First-principles data

RuO2⁻ formation by electron attachment to gas-phase RuO2Br with loss of a neutral bromine atom | r2SCAN-D4//ωB97X-D3(BJ) (remark: not checked against measurements) | 0 K thermochemical threshold energy: 1.03 eV
gas-phase dissociative attachment (e + CHF2OCH3 → OCH3 + CHF2⁻), parent molecule: difluoromethyl methyl ether | B2GP-PLYP-D3(BJ)//ωB97X-D3(BJ) (remark: not checked against measurements) | 0 K thermochemical threshold energy: 3.62 eV
gas-phase ion-pair production with cation rearrangement (e⁻ + NiPr → CH3CHN⁺ + CH3⁻ + e⁻), parent molecule: isopropylnitrene | PBE0-D3(BJ)//ωB97X-D3(BJ) (remark: not checked against measurements) | 0 K thermochemical threshold energy: 7.56 eV
gas-phase dissociative attachment (e + C2H3 → CH + CH2⁻), parent molecule: vinyl radical | PBE0-D3(BJ)//ωB97X-D3(BJ) (remark: not checked against measurements) | 0 K thermochemical threshold energy: 6.63 eV
e + CHFI2 → H + CFI2+ + 2e (dissociative ionization, gas phase) | CCSD(T)//ωB97X-D3(BJ) | 0 K thermochemical threshold energy: 11.65 eV
Mo(CO)⁺ + C2H4 + 2e⁻ channel in electron ionization of gas-phase Mo(C2H4)(CO) | PBE0-D3(BJ)//ωB97X-D3(BJ) (remark: not checked against measurements; a ground state's spin is unsure) | 0 K thermochemical threshold energy: 8.13 eV
the gas-phase dissociative electron attachment e⁻ + SbH2(NHMe) → SbH2⁻ + NHMe | ωB97M-V//ωB97X-D3(BJ) (remark: not checked against measurements) | 0 K thermochemical threshold energy: 0.96 eV
OH⁺ + SnF2 + 2e⁻ fragmentation channel of gas-phase SnF2(OH) under electron impact | ωB97M-V//ωB97X-D3(BJ) (remark: not checked against measurements) | 0 K thermochemical threshold energy: 14.55 eV
the gas-phase ion-pair formation e⁻ + SiF2ClBr → SiF2Cl⁺ + Br⁻ + e⁻ | CCSD(T)//ωB97X-D3(BJ) (remark: not checked against measurements) | 0 K thermochemical threshold energy: 9.41 eV
the gas-phase dissociative electron attachment e⁻ + InCl(NMe2) → In(NMe2)⁻ + Cl | PBE0-D3(BJ)//ωB97X-D3(BJ) (remark: not checked against measurements) | 0 K thermochemical threshold energy: 2.30 eV
MoCl3 + Br⁺ + 2e⁻ channel in the electron ionization of gas-phase MoCl3Br | r2SCAN-D4//ωB97X-D3(BJ) (remark: not checked against measurements) | 0 K thermochemical threshold energy: 14.90 eV
gas-phase dissociative ionization e⁻ + ZnH(OiPr) → Zn(OiPr)⁺ + H + 2 e⁻ | B2GP-PLYP-D3(BJ)//ωB97X-D3(BJ) (remark: not checked against measurements) | 0 K thermochemical threshold energy: 11.40 eV
the gas-phase dissociative electron attachment e⁻ + SnCl2(NHMe2) → SnCl(NHMe2) + Cl⁻ | PBE0-D3(BJ)//ωB97X-D3(BJ) (remark: not checked against measurements) | 0 K thermochemical threshold energy: 0.62 eV
the gas-phase dissociative electron attachment e⁻ + ZnMeBr → ZnBr⁻ + CH3 | ωB97M-V//ωB97X-D3(BJ) (remark: not checked against measurements) | 0 K thermochemical threshold energy: 0.93 eV
gas-phase dissociative attachment (e + HfF3(NH3) → NH3 + HfF3⁻) | ωB97M-V//ωB97X-D3(BJ) (remark: not checked against measurements) | 0 K thermochemical threshold energy: -0.34 eV
dissociative electron capture by gaseous HO2 to give OH + O⁻, parent molecule: hydroperoxyl radical | B2GP-PLYP-D3(BJ)//ωB97X-D3(BJ) (remark: not checked against measurements) | 0 K thermochemical threshold energy: 1.26 eV
the gas-phase dissociative electron attachment e⁻ + VO2Br → VOBr + O⁻ | r2SCAN-D4//ωB97X-D3(BJ) (remark: not checked against measurements) | 0 K thermochemical threshold energy: 4.50 eV
the gas-phase dissociative electron attachment e⁻ + ZnEt(iPr) → ZnEt⁻ + iPr | r2SCAN-D4//ωB97X-D3(BJ) (remark: not checked against measurements) | 0 K thermochemical threshold energy: 1.65 eV
SiFCl2⁻ formation by electron attachment to gas-phase SiF2Cl2 with loss of a neutral fluorine atom | ωB97M-V//ωB97X-D3(BJ) (remark: not checked against measurements) | 0 K thermochemical threshold energy: 3.86 eV
gas-phase dissociative ionization e⁻ + SiMe2F → SiMeF⁺ + CH3 + 2 e⁻ | CCSD(T)//ωB97X-D3(BJ) (remark: not checked against measurements) | 0 K thermochemical threshold energy: 11.16 eV
LaF2 + F⁺ + 2e⁻ channel in the electron ionization of gas-phase LaF3 | r2SCAN-D4//ωB97X-D3(BJ) (remark: not checked against measurements) | 0 K thermochemical threshold energy: 24.14 eV
the gas-phase dissociative ionization e⁻ + C2F6 → C2F5⁺ + F + 2 e⁻, parent molecule: hexafluoroethane | r2SCAN-D4//ωB97X-D3(BJ) | 0 K thermochemical threshold energy: 14.51 eV
MoH2F3 + F⁺ + 2e⁻ channel in the electron ionization of gas-phase MoH2F4 | PBE0-D3(BJ)//ωB97X-D3(BJ) (remark: not checked against measurements) | 0 K thermochemical threshold energy: 20.99 eV
gas-phase dissociative electron attachment e⁻ + tmeda → (CH3)2NCH2CH2⁻ + NMe2, parent molecule: tetramethylethylenediamine | r2SCAN-D4//ωB97X-D3(BJ) (remark: not checked against measurements) | 0 K thermochemical threshold energy: 2.78 eV
gas-phase dissociative electron attachment e⁻ + AlCl2(dmp) → AlCl2⁻ + dmp, dmp: 3-dimethylaminopropyl | ωB97M-V//ωB97X-D3(BJ) (remark: not checked against measurements) | 0 K thermochemical threshold energy: 2.43 eV
dissociative electron capture by gaseous ScFCl2 to give ScFCl + Cl⁻ | CCSD(T)//ωB97X-D3(BJ) (remark: not checked against measurements) | 0 K thermochemical threshold energy: 1.81 eV
e + In(O)H → O + InH+ + 2e (dissociative ionization, gas phase) | ωB97M-V//ωB97X-D3(BJ) (remark: not checked against measurements) | 0 K thermochemical threshold energy: 11.26 eV
e + CoF2Cl → Cl + CoF2+ + 2e (dissociative ionization, gas phase) | CCSD(T)//ωB97X-D3(BJ) (remark: not checked against measurements) | 0 K thermochemical threshold energy: 13.17 eV
reaction Pt(CO)2(g) + e⁻ → Pt(CO)⁻(g) + CO⁺(g) + e⁻ | CCSD(T)//ωB97X-D3(BJ) (remark: not checked against measurements) | 0 K thermochemical threshold energy: 14.79 eV
the gas-phase dissociative electron attachment e⁻ + SnH(NMe2)2 → Sn(NMe2)2⁻ + H | r2SCAN-D4//ωB97X-D3(BJ) (remark: not checked against measurements) | 0 K thermochemical threshold energy: 0.75 eV
gas-phase dissociative ionization e⁻ + Mo(iPrCp)2H → Mo(iPrCp)H⁺ + iPrCp + 2 e⁻ | r2SCAN-D4//ωB97X-D3(BJ) (remark: not checked against measurements; a ground state's spin is unsure) | 0 K thermochemical threshold energy: 10.81 eV
gas-phase dissociative ionization e⁻ + InCl2(dmae) → InCl2 + dmae⁺ (rearranged) + 2 e⁻, dmae: 2-dimethylaminoethoxo | PBE0-D3(BJ)//ωB97X-D3(BJ) (remark: not checked against measurements) | 0 K thermochemical threshold energy: 8.75 eV